Within r²SCAN, Mg4Co2Rh5P6 (I4/mmm) is found to have a ΔHf of -0.76 eV per atom.

Hf₂AsN₂ (#164) was studied in r²SCAN, where its ΔHf equals -1.52 eV per atom.

Within r2SCAN+rVV10, Mg6AsPN2 (Imm2) is found to have a ΔHf of -0.92 eV per atom.

Within r2SCAN+U, Ni₇MnO₈ (#225) is found to have a ΔHf of -1.32 eV per atom.

Within r²SCAN, RbK₃Sc₃₆Zr₁₆O₈ (#187) is found to have a ΔHf of -0.71 eV per atom.

Gd2O3 (Ia-3) was studied in r²SCAN, where its ΔHf equals -3.72 eV per atom. Measurements on it find a formation enthalpy of -1839 kJ/mol.

Ag₁₀GaAl₅F₂₈ (#83) was studied in r2SCAN+rVV10, where its ΔHf equals -2.59 eV per atom.

Within r²SCAN, Li₆Ba₈Ca₂NF₂₃ (#139) is found to have a ΔHf of -3.63 eV per atom.

Within r²SCAN, Ag₂CrS₂F (#164) is found to have a ΔHf of -0.86 eV per atom.

Within r²SCAN, AgInI₂ (#140) is found to have a ΔHf of -0.41 eV per atom.

Mo2Ge2C (P63/mmc) was studied in r²SCAN, where its ΔHf equals -0.01 eV per atom.

Within HSEsol, Cs₂HfO₂(O₂) (#15) is found to have a ΔHf of -2.25 eV per atom.

Pb₂Hf₅N₄ (#187) was studied in r²SCAN, where its ΔHf equals -1.36 eV per atom.

HgMoTe2 (P63/mmc) was studied in r2SCAN+rVV10, where its ΔHf equals -0.20 eV per atom.

Y₂FeB₆ (#55) was studied in r²SCAN, where its ΔHf equals -0.60 eV per atom.

Within r²SCAN, La2MgGeO6 (R-3) is found to have a ΔHf of -3.13 eV per atom.